DFT results

Crystal & Symmetry & Case & Method & Theoretical Eg (direct) [eV] \\
\hline
Hf2GeSiO8 & P3m1, no. 156 & - & HSE06@PBE & 5.493 \\
Al2B2N3P & Pmm2, no. 25 & 1 GPa & HSE06@PBE & 2.699 \\